{"formula": "melt-quenched amorphous InGaZnO4 (quench rate 3 K/ps)", "case": "24 Zn atoms, defect-free, quenched sample 8", "xc": "DFT-r2SCAN", "remark": "not checked against measurements; a learned potential made the glass", "initial-state Zn 1s XPS shift (std. dev. over atoms) [eV]": 0.20, "lowest Zn 1s binding energy relative to the mean over Zn atoms (initial state) [eV]": -0.32, "highest initial-state Zn 1s binding energy minus the mean for the same atoms [eV]": 0.48}